DFT results

r2SCAN+rVV10 with independent particles and HSE06's gap, at long wavelengths run on orthorhombic Sr3NbSb3O [#62] finished: zero-frequency birefringence at the independent-particle level = 0.518, independent-particle refractive index in the long-wavelength limit = 3.07